Calculated properties

According to DFT-HSE06, a sulfur-for-oxygen substitution in alpha-gallium(III) oxide has a d_min(S–O), q = +4 of 1.59 Å and a magnitude of the S displacement from its lattice site for defect charge +4 of 1.44 Å.